Simulation summary

At the PBEsol on HSE06 geometries level, a vacancy of O next to a vacancy of O in monoclinic HfO2 (P21/c) (charge -3, spin 1/2, on the O site with 4 Hf at a mean 2.20 Å and the O site with 4 Hf at a mean 2.20 Å, about Ci symmetry) shows a N↑ − N↓ summed over all Hf atoms of 0.73 electrons and a N↑ − N↓ summed over all O atoms of 0.27 electrons.
At the r2SCAN-D4/SMD//B3LYP-D4 level, the aqueous cleavage of the Si-O bond of Si(OH)-O at a corner of the prism Si6O9, on the edge between its two triangles, whose other corners bear H (a cluster model of SiO2) by acid hydrolysis with H3O⁺ (microsolvated by 3 extra waters, 1 mol/L etchant, associative route) (remark: this method missed its lab check; in ωB97M-V/SMD it lies below a neighboring minimum, so is no barrier from that side; probably too high, as the hydronium must stay beside the bond) shows a G_rel of the 3rd TS (Si–O bond scission with H transfer, T = 25 °C, zero at isolated reactants) of 96.9 kJ mol⁻¹.
At the r2SCAN+rVV10 level, Al_3 cluster adsorbed on Mo(110) (best structure from the search, no reaction with the substrate) (remark: this method missed its lab check) shows an Eb/n relative to isolated adatoms (positive = attractive) of 0.24 eV, an E_detach (one atom to an isolated adatom) of 0.36 eV, an E_f/atom, referenced to the bulk metal of -0.71 eV and a cohesive energy per atom of the adsorbed cluster, including its bonding to the surface, vs. free atoms (positive = bound) of 4.45 eV.
According to r2SCAN with HSE06 band edges, interstitial As in α-Si3N4 (P31c) (in the growth that favours it most, with chemical potentials relative to the elements of 0 eV for As) (remark: a lower state may be missing; an unsure finite-size correction; not checked against measurements) has a formation energy at the VBM for charge state +3 of 0.00 eV, a formation energy at the VBM for charge state -4 of 26.12 eV and a formation energy at the VBM for charge state -5 of 32.53 eV.
At the r2SCAN+rVV10 level, lutetium-doped zinc blende AlN, 41.7 at.% on the cation sublattice (fully relaxed, single Al28Lu20N48 SQS) (remark: not checked against measurements) shows a total energy difference with respect to the wurtzite phase of 103.1 meV per formula unit.
According to HSE06 (partly with r2SCAN force constants) + T-matrix and Boltzmann transport, substitutional Pt on the In site (Pt_In) in indium phosphide InP (defects of charge -1 at 1 × 10²⁰ cm⁻³, no scattering by free electrons or holes) (remark: the same calculation in r2SCAN missed its lab check on dopants that give free carriers; the defect's scattering is probably a little low; rough, as its electronic state depends on the k-points; the force constants are rough) has a lattice thermal conductivity κL at 300 K for a boundary mean free path of 20 nm of 3.51 W m-1 K-1, a lattice thermal conductivity κL at 300 K for a boundary mean free path of 100 nm of 6.88 W m-1 K-1 and a lattice thermal conductivity κL at 300 K for a boundary mean free path of 1000 nm of 11.7 W m-1 K-1.
At the rev-vdW-DF2 level, H atom transfer from adsorbed CH3NH to the Si-terminated CoSi2(111) surface, leaving CH2NH* (remark: not checked against measurements) shows a ΔEr (each adsorbed species calculated separately) of 0.44 eV.
At the RPBE//rev-vdW-DF2 level, AlCl3 adsorbed on Ru(0001) (remark: the same calculation in rev-vdW-DF2 missed its lab check on binding energies; some starts fell apart, so it may be short-lived) shows a harmonic ΔG_ads at 200 °C, 10 Pa of 0.08 eV, a harmonic ΔG_ads at 300 °C, 10 Pa of 0.32 eV and a harmonic ΔG_ads at 400 °C, 10 Pa of 0.56 eV.
According to ωB97M(2)//PBE0-D3(BJ), gaseous CoBr3 has an energy of the broken-symmetry triplet relative to the quintet of 75.6 kJ/mol.
According to r2SCAN ΔSCF, substitutional P on the O site (P_O) in low quartz (O2Si) (charge -1, atom: Si with 3 O at 1.64 to 1.66 Å and 1 P at 2.10 Å, 2.1 Å from the defect) (remark: such values missed their lab check; the frozen core may make Si's shifts 10 to 20% too large) has a Si 2p BE shift vs. pristine crystal of -2.33 eV, an initial-state contribution to the Si 2p core-level shift relative to the perfect crystal of -1.67 eV and a final-state contribution to the Si 2p core-level shift relative to the perfect crystal of -0.66 eV.
At the B3LYP-D4/C-PCM level, the intermediate minimum on the reaction profile for Si–O scission by the F⁻ anion in the water-solvated SiO2 model cluster Si(OH)3-OSiH3 (no further explicit waters, etchant at 1 mol/L, associative path; at this point: adduct) shows an internuclear distance of the scissile Si–O bond to the leaving group of 1.729 Å, a length of the new Si-F bond of 1.786 Å and an angle between the newly formed bond and the leaving-group bond of 179 degrees.
According to DFT (LDA), monoclinic P21/c ZrO2 with 6.25% cation-site Al doping and 1.56% of O sites vacant for charge compensation (on a (001) polar-phase template at -2% epitaxial strain, in its own energetically favored orientation, one Zr30Al2O63 quasirandom configuration) (remark: not checked against measurements) has a total energy relative to the ferroelectric orthorhombic (Pca2_1) film of -17.9 meV per formula unit.